We ran RPBE on rescaled PBEsol geometries on cleavage through a sheet of Sc on Co sites in the (0001) plane of Co (P63/mmc) (4.78 Sc per nm² or 1 per 4 primitive cells of the plane, neutral cell, cut between atomic planes 1.98 Å apart) (remark: not checked against measurements) and found that its relaxed work of separation (both faces together) is 2.96 J/m².